First-principles data

According to r2SCAN, an O atom (bonded to 2 Ga and 1 Zn; 2.84 Å from the defect) at an O vacancy (charge +2; the missing O was bonded to 1 In, 1 Ga and 1 Zn; nearest metals In at 1.7 Å, Zn at 2.1 Å, Zn at 3.0 Å, Ga at 3.1 Å and Ga at 3.4 Å) in amorphous InGaZnO4 (remark: not checked against measurements; a learned potential made the glass; includes a lasting rearrangement of the glass; without the cell's charged background, about 0.2 eV higher per unit of positive charge; with the core hole its sign may differ) has an initial-state O 1s binding-energy shift (relative to its element's mean in the defect-free film) of -0.04 eV and an initial-state O 1s binding-energy shift (relative to the same atom without the defect) of -0.03 eV.